DFT results

compound	space group	system	method	remark	result
h-BN	P63/mmc	Al on B's site next to B on N's site, at the measured lattice, charge -1, spin 1/2, about Cs symmetry, nucleus: N with 3 B at 1.42 to 1.53 Å, 2.62 Å from the atom with the most spin, mean of 2 alike	HSE06 hybrid DFT	-	p contribution to the site's PAW-sphere spin magnetisation 0.015 electrons
reaction HCHO* → CH₂* + O* on Ru(0001) precovered with 1.3 COD per nm²	-	1.59 nm² cell, cod: 1,5-cyclooctadiene	optB88-vdW//rev-vdW-DF2	the same calculation in rev-vdW-DF2 missed its lab check on clean surfaces' barriers	Ea from the adsorbed reactant 0.93 eV; reverse activation energy relative to the separately adsorbed products 1.94 eV